Computed values

Crystal & Symmetry & Method & Energy of formation [eV/atom] \\
\hline
ordered Ga0.75Al0.25N & P-43m & r2SCAN & -0.89 \\
Zn3MnSe4 & I-42m & r2SCAN & -0.86 \\
NaNd2RuO6 & P2_1/c & r2SCAN & -2.60 \\
Ag2CdSiSe2S2 & C2 & r2SCAN & -0.50 \\
Sr4Mn3O8Cl2 & I4/mmm & r2SCAN+U & -2.64 \\
LiCaAs & Pnma & r2SCAN & -1.23 \\
CaMgO2 & Pmmn & r2SCAN & -3.00 \\
Ag2HgSiTe2Se2 & Fmm2 & r2SCAN+rVV10 & -0.18 \\
Al4As2O9 & Pbam & r2SCAN & -2.64 \\
NiTi2S4 & C2/m & r2SCAN & -1.33 \\
CuZrTiO5 & P212121 & r2SCAN & -2.81 \\
PtVO4 & I4_1md & r2SCAN & -1.65 \\